Simulation summary

At the LDA level, Sn₂Pb₂Te₂SSe in Cm (remark: doubtful: it includes the strain energy of another functional's geometry) shows an E_mix (ref. Pb₂Sn₂S₃Se and Pb₂Sn₂Te₃Se, both Cm) of 22.48 meV per atom.